Calculations on β-Ga2Se3 (Cc) (+1.8% shear strain between [100] and [010]) with DFT-PBEsol yield a calculated band gap of 1.1 eV. In experiments on unstrained Ga2Se3 (β, Cc), the band gap is 1.98 eV (300 K, electrical).
With DFT (r2SCAN), we obtain for rhombohedral MgNiC2O6 (R-3, no. 148) (remark: doubtful: two programs disagree under PBEsol) a calculated band gap of 3.1 eV.
Calculations on tetragonal magnesium orthogermanate (I-42d, no. 122) ((001)-plane biaxial strain: +3%) with optB88-vdW yield a calculated band gap of 3.2 eV. When Mg2GeO4 (spinel, Fd-3m) is measured, the optical gap is 5.1 eV (film, spectroscopic ellipsometry).
Calculations on monoclinic K2AlInSb2 (Cm, no. 8) with hybrid DFT (HSE06) yield a calculated band gap of 0.8 eV.
Calculations on orthorhombic scandium oxybromide (Pmmn, no. 59) with r2SCAN+rVV10+SOC yield a calculated band gap of 3.7 eV.
Calculations on tetragonal LaRu2AsP (I4mm, no. 107) with hybrid DFT (HSE06) yield a calculated band gap of 0.0 eV.
Calculations on triclinic C18H16N2O4 (P-1, no. 2) (under an applied pressure of 3 GPa) with rVV10 yield a calculated band gap of 2.3 eV.
Calculations on tetragonal NbNi2Al5 (I4/mmm, no. 139) with PBEsol+DMFT yield a calculated band gap of 0.0 eV.